First-principles data

* K2NaH2IO6·4H2O (space group P-1), (001) surface: DFT (r2SCAN) surface energy 0.3 J/m2
* Sr2CuSi (space group P21/m): DFT (r2SCAN) shear modulus 19 GPa, Young's modulus 48 GPa
* SSn4Te3 (space group P2/c): r²SCAN+rVV10 density 6.05 g/cm³, energy above competing phases 47 meV/atom, cohesive energy 3.35 eV/atom, states at Fermi level 0.01 per eV per atom
* Mg8Pd2Pt (space group Immm): DFT (r2SCAN) density 4.98 g/cm³, energy above competing phases 32 meV/atom, cohesive energy 3.00 eV/atom, states at Fermi level 0.28 per eV per atom